Calculated properties

intermetallic ZrBi2 in I4/mcm was studied in r²SCAN, where its total magnetic moment per atom equals 0.00 μB/atom.
Within r²SCAN, Sc4SiN3 in P6_3/mmc is found to have a total magnetic moment per atom of 0.00 μB/atom.
Within r2SCAN+rVV10, Ca2ThBrF5 in R-3m is found to have a total magnetic moment per atom of 0.00 μB/atom.
Ti8ON4 in P-4m2 was studied in r²SCAN, where its total magnetic moment per atom equals 0.00 μB/atom.